First-principles data

When a neutral vacancy on the O sublattice (VO) in HfPt2O6 (P-31m, no. 162) (27-atom simulation cell) is calculated with DFT-HSE06, the calculated max. energy gap near EF is 2.150 eV and the calculated E_LUMO − E_HOMO is 2.150 eV.